First-principles data

crystal & system & functional & remark & electronic energy of reaction [eV] & Gibbs free energy of reaction at 200 °C and 1 bar partial pressure of each gas [eV] & Gibbs free energy of reaction at 300 °C and 1 bar partial pressure of each gas [eV] & Gibbs free energy of reaction at 400 °C and 1 bar partial pressure of each gas [eV] \\
\hline
reaction Ir(cod)Cp(g) + 1/4 CH3OH(g) → Ir(s) + cod(g) + CpH(g) + 1/4 CO(g) & cod: 1,5-cyclooctadiene & rev-vdW-DF2 & this method missed its lab check, putting depositions too far uphill & 0.25 & -0.74 & -0.93 & -1.12 \\
reaction Pt(CH3)3Cp(g) + 2 SiH3Cl(g) → PtSi(s) + CpH(g) + SiCl2(g) + 3/2 C2H4(g) + 4 H2(g) & - & r²SCAN+rVV10//rev-vdW-DF2 & this method missed its lab check, putting depositions too far uphill & 0.54 & -2.49 & -3.03 & -3.57 \\